Simulation summary

Within r2SCAN-D4/SMD//B3LYP-D4 with no outer waters, the aqueous conversion of [TeO(C3H3O4)2(OH)3]⁻ (octahedral, singlet, ligand bound by 2 carboxyl O, protonated at carboxyl O ×2) to [Te(C3H2O4)(C3H3O4)(OH)4]⁻ (octahedral, singlet, ligand bound by 2 carboxyl O, protonated at carboxyl O) (balanced by liquid water; ligand, in any protonation state: malonate) (remark: not checked against measurements) is found to have a standard Gibbs energy change at 25 °C of 12.1 kJ/mol.
Within LC-ωPBE-D3(BJ)/SMD//B3LYP-D4 with no outer waters, the aqueous conversion of [WO2(C4H4O5)(OH)]⁻ (distorted octahedral, singlet, ligand bound by 1 alcohol O and 2 carboxyl O, protonated at carboxyl O) to [WO(C4H3O5)(OH)2]⁻ (octahedral, singlet, ligand bound by 1 alcohol O and 2 carboxyl O) (balanced by liquid water; ligand, in any protonation state: L-malate) (remark: not checked against measurements) is found to have a standard Gibbs energy change at 25 °C of 1.3 kJ/mol.
Within PBE0-D3(BJ)/SMD//B3LYP-D4 with no outer waters, the aqueous conversion of [La(HSO4)(H2O)7]²⁺ (square antiprismatic, singlet, ligand bound by 1 sulfuryl O, protonated at sulfuryl O) to [La(HSO4)(H2O)8]²⁺ (tricapped trigonal prismatic, singlet, ligand bound by 1 sulfuryl O, protonated at sulfuryl O) (balanced by liquid water; ligand, in any protonation state: sulfate) (remark: not checked against measurements) is found to have a standard Gibbs energy change at 25 °C of 5.7 kJ/mol.
the aqueous conversion of [Mn(NO3)2(H2O)4] (pentagonal bipyramidal, sextet, ligand bound by 3 O) to [Mn(NO3)2(H2O)3] (pentagonal bipyramidal, sextet, ligand bound by 4 O) (balanced by liquid water; ligand, in any protonation state: nitrate) was studied in LC-ωPBE-D3(BJ)/SMD//B3LYP-D4 with no outer waters (remark: not checked against measurements), where its standard Gibbs energy change at 25 °C equals -7.6 kJ/mol.
the aqueous conversion of [Sc(SO4)2(H2O)4]⁻ (pentagonal bipyramidal, singlet, ligand bound by 3 sulfuryl O) to [Sc(SO4)2(H2O)3]⁻ (pentagonal bipyramidal, singlet, ligand bound by 4 sulfuryl O) (balanced by liquid water; ligand, in any protonation state: sulfate) was studied in r2SCAN-D4/SMD//B3LYP-D4 with no outer waters (remark: not checked against measurements), where its standard Gibbs energy change at 25 °C equals -4.8 kJ/mol.
the aqueous conversion of [Cu(C2H6O2)(H2O)2]⁺ (distorted T-shaped, singlet, ligand bound by 1 alcohol OH, protonated at alcohol O and coordinated alcohol O) to [Cu(C2H6O2)(H2O)3]⁺ (tetrahedral, singlet, ligand bound by 1 alcohol OH, protonated at alcohol O and coordinated alcohol O) (balanced by liquid water; ligand, in any protonation state: ethylene glycol) was studied in LC-ωPBE-D3(BJ)/SMD//B3LYP-D4 with no outer waters (remark: not checked against measurements), where its standard Gibbs energy change at 25 °C equals 12.9 kJ/mol.
Within ωB97M-V/SMD//B3LYP-D4 with no outer waters, the aqueous conversion of [Co(C5H7NO4)(H2O)3] (octahedral, quartet, ligand bound by 1 amine N and 2 carboxyl O) to [Co(C5H7NO4)(H2O)4] (octahedral, quartet, ligand bound by 1 amine N and 1 carboxyl O) (balanced by liquid water; ligand, in any protonation state: L-glutamate) (remark: not checked against measurements) is found to have a standard Gibbs energy change at 25 °C of 29.4 kJ/mol.